| formula | symmetry | functional | result |
|---|---|---|---|
| YAcO2Te | Cmcm | HSE | net moment 0.00 μB per atom |
| CsCaPd2H4 | P4/mmm | r²SCAN | density 5.54 g/cm³; energy above competing phases 32 meV/atom; cohesive energy 3.00 eV/atom; states at Fermi level 0.16 per eV per atom |